CuFe2InSe4 (space group I-42m, no. 121); r2SCAN; calculated density 5.36 g/cm^3; energy relative to competing phases 55 meV atom⁻¹; atomisation energy per atom 3.65 eV/atom